compound	symmetry	lab value	theory	result
Na2BaFeV2O8	C2/m, no. 12	-	r²SCAN+U shifted to the HSE06 gap	long-wavelength index of refraction 2.02; clamped-ion dielectric permittivity ε(∞) 4.08; real part of the complex refractive index at 589 nm 2.13; optical birefringence (λ → ∞) 0.042; birefringence (λ = 589 nm) 0.074; direct absorption onset at α = 1 μm⁻¹ 2.59 eV
HgThV2O8	I-4m2	-	r²SCAN shifted to the HSE06 gap	long-wavelength index of refraction 2.13; clamped-ion dielectric permittivity ε(∞) 4.52; real part of the complex refractive index at 589 nm 2.19; optical birefringence (λ → ∞) 0.128; birefringence (λ = 589 nm) 0.140; constringence 23
rutile-type FeF2	-	refractive index 1.524 (at 589 nm, greatest principal value)	r²SCAN+U shifted to the HSE06 gap	long-wavelength index of refraction 1.55; clamped-ion dielectric permittivity ε(∞) 2.39; real part of the complex refractive index at 589 nm 1.56; optical birefringence (λ → ∞) 0.004; birefringence (λ = 589 nm) 0.004; constringence 57
Pb2(HF2)F3	Cmcm, no. 63	-	r²SCAN+rVV10 shifted to the HSE06 gap	long-wavelength index of refraction 1.55; clamped-ion dielectric permittivity ε(∞) 2.41; real part of the complex refractive index at 589 nm 1.58; optical birefringence (λ → ∞) 0.023; birefringence (λ = 589 nm) 0.027; constringence 34
LaMn2SiN	Cmcm, no. 63	-	r²SCAN shifted to the HSE06 gap	long-wavelength index of refraction 5.69; clamped-ion dielectric permittivity ε(∞) 32.4; real part of the complex refractive index at 589 nm 3.28; optical birefringence (λ → ∞) 1.727; birefringence (λ = 589 nm) 1.395; direct absorption onset at α = 1 μm⁻¹ 0.18 eV
Na3Ca2TaSe6	C2/m, no. 12	-	r²SCAN+rVV10 shifted to the HSE06 gap	long-wavelength index of refraction 2.61; clamped-ion dielectric permittivity ε(∞) 6.84; real part of the complex refractive index at 589 nm 3.55; optical birefringence (λ → ∞) 0.113; birefringence (λ = 589 nm) 0.296; direct absorption onset at α = 1 μm⁻¹ 2.04 eV
Na3LiTi2Se6	C2/m, no. 12	-	r²SCAN shifted to the HSE06 gap	long-wavelength index of refraction 2.99; clamped-ion dielectric permittivity ε(∞) 8.93; real part of the complex refractive index at 589 nm 2.82; optical birefringence (λ → ∞) 0.474; birefringence (λ = 589 nm) 0.687; direct absorption onset at α = 1 μm⁻¹ 1.68 eV
P4S6	P2_1/m, no. 11	-	r²SCAN+rVV10 shifted to the HSE06 gap	long-wavelength index of refraction 2.44; clamped-ion dielectric permittivity ε(∞) 5.96; real part of the complex refractive index at 589 nm 2.60; optical birefringence (λ → ∞) 0.346; birefringence (λ = 589 nm) 0.422; constringence 11